{"formula": "Ba3Ag4Sn2(0 1 0) slab", "sg": "C2/m", "case": "slab thickness = 7.2 Å", "xc": "PBEsol", "average nearest-neighbor distance ⟨dNN⟩ [Å]": 2.974, "slab thickness between the outermost nuclei [Å]": 5.035, "shortest interatomic distance d_min [Å]": 2.723}
{"formula": "KLi2Sb", "case": "(010) surface slab, slab thickness of about 14 Å, surface indexed in the ordered cell", "xc": "PBEsol", "ionization potential (IP) [eV]": 3.03}
{"formula": "TaRhNi4", "sg": "F-43m", "case": "neutral Rh vacancy (V_{Rh}), 24-atom host supercell", "xc": "revTPSS", "density of states within about 0.4 eV of the Fermi energy [states/eV per atom]": 1.082}
{"formula": "Nb5Ir7", "sg": "Pmm2", "case": "neutral Ir vacancy (V_{Ir}) (site 3 of 5), 24-atom host supercell", "xc": "r2SCAN", "density of states within about 0.4 eV of the Fermi energy [states/eV per atom]": 0.808}